Calculated properties

PBE+U run on Ba3CaMn4O12 (R32, rhombohedral) finished: magnetization M = 0.6 μB per atom
r²SCAN run on Al3As2Sb (P3m1, trigonal), (10-10) biaxial strain, ε = +0.5% (remark: without LO-TO splitting) finished: highest optical phonon frequency at Γ = 370 cm^-1
GGA-PBE run on SnSi9 (I-4, tetragonal) finished: lowest optical phonon frequency at Γ (imaginary shown as negative) = 122.0 cm^-1, ⟨ε∞⟩ = 14.06, polarization-averaged long-wavelength refractive index = 3.749
PET-OMat-S (machine-learned potential) run on Nb2S3Se (P-3m1, trigonal), P-3m1 ordering, 20% unlike pairs (remark: doubtful: it includes the strain energy of another functional's geometry) finished: ΔEf = -1.0 eV per atom
LDA run on PtSb (P63/mmc, hexagonal), under 7.5 GPa finished: unit cell dimension a = 4.071 Å, crystal density = 13.64 g/cm³, mean nearest-neighbour (NN) spacing = 2.697 Å, average nearest-neighbor distance at the 8-coordinate Pt site = 2.702 Å; vs experiment: PtSb (NiAs type, P63/mmc) at ambient pressure: a = 4.13, c = 5.47 Å
GGA-PBEsol run on GeZnO2 (P3m1), at 10 GPa (remark: doubtful) finished: D(E) averaged from about 0.4 eV below to about 0.4 eV above EF = 0.181 states/eV per atom
GGA-PBEsol run on Mg2Re2O7 (Fd-3m, cubic) finished: crystal density = 7.058 g/cm³, mean nearest-neighbour (NN) spacing = 1.997 Å, unit cell dimension a = 10.01 Å, average nearest-neighbor distance at the 2-coordinate Mg site = 2.167 Å
r2SCAN+rVV10 run on WMoO4 (P-6m2, hexagonal) finished: mean atomic volume = 11 Å3/atom
GGA-PBE run on zirconium nitride fluoride (P-43m, cubic) (remark: doubtful: it includes the strain energy of another functional's geometry) finished: total energy with respect to the F-43m-ordered phase = -141.2 meV atom⁻¹
PET-MAD-S 1.6 (machine-learned potential) run on SnGe5N8 (F-43m, cubic) finished: empirically estimated Vickers hardness = 21.31 GPa, longitudinal sound speed in the polycrystalline material = 7.798 km/s, shear sound speed (polycrystalline) = 4.574 km/s, elastic Debye temperature θD = 690.7 K
SevenNet-l3i5 (machine-learned potential) run on yttrium sesquioxide (P42/nnm, tetragonal) finished: structural energy difference relative to the P42/mcm form = 146.0 meV atom⁻¹
PET-MAD-S 1.6 (machine-learned potential) run on Ge7Si (P3m1, trigonal), biaxially strained by +3% in the (0001) plane, cell otherwise fixed finished: lowest optical phonon frequency at Γ (imaginary shown as negative) = 50.56 cm^-1